Crystal, Symmetry, Case, observed, Method, Result
AlInGa2P4, "I-42m, #121", "neutral Ga antisite on the In site (GaIn), 32-site supercell", -, HSE06@PBE, calculated widest gap near the Fermi level 2.288 eV; calculated gap between filled and empty levels 2.288 eV
Na2GeO3, "Cmc21, #36", "B substituting for Ge (BGe), substituted fraction x = 1/6", -, PBEsol, calculated widest gap near the Fermi level 2.254 eV; calculated gap between filled and empty levels 0.649 eV
GaN, P63mc, "neutral N interstitial, under +3.6% of biaxial strain in the (0001) plane, 36-atom cell", "undoped GaN (wurtzite, P63mc): band gap = 3.5 eV (300 K)", HSE06@PBE, calculated widest gap near the Fermi level 1.518 eV; calculated gap between filled and empty levels 1.518 eV; net spin moment of the cell 1 μB; largest spin moment on one atom 0.215 μB
Al3InO6, "R3, #146", -, -, RPBE, calculated widest gap near the Fermi level 3.892 eV; calculated gap between filled and empty levels 3.892 eV